Computed values

Rh3CuGa4 in I4/mmm, (100) surface, 8.0 Å film / HSE06 / E$_{vac}$ − E$_F$: 4.67 eV
LiTbSe$_2$(11-20) surface in R-3m, #166, thickness t = 4.0 Å / PBEsol / mean NN distance: 2.549 Å / distance between the top and bottom atomic planes of the slab: 2.250 Å / min. internuclear distance: 2.508 Å
TiVAl$_2$(110) surface in P4/mmm, #123, thickness t = 7.7 Å / r²SCAN / E$_{vac}$ − E$_F$: 4.16 eV
L21 MnCo$_2$Ge, substitutional tin on the manganese site, sublattice concentration 1/8 / PET-OMat-S (machine-learned potential) / substitution energy: 1.78 eV
Ni$_4$RhAl$_5$ in P4/mmm, #123 / PBEsol / mean atomic volume: 12.0 Å³/atom
Sr$_2$ScO$_3$Cl in P4/nmm, #129 / HSE06 / calculated band gap: 5.43 eV
CdI2-type SiS$_2$, substitutional manganese on the silicon site, sublattice concentration 1/9 / rev-vdW-DF2 / calculated largest E$_g$ near the Fermi energy: 0.607 eV / calculated gap between the highest occupied and lowest unoccupied levels: 0.607 eV
ZrTi$_2$Te$_4$ in C2/m, #12 / LDA / near-Fermi-level density of states (DOS, window half-width ≈ 0.2 eV): 0.826 states/eV per atom